1. NbMoNiAl in F-43m, #216: DFT (r2SCAN) lowest optical phonon at the zone centre (negative if imaginary) 184.6 cm⁻¹
2. TiPt2SSe5 in P3m1, #156: DFT-LDA density of states within about 0.2 eV of the Fermi level 0.217 states/eV per atom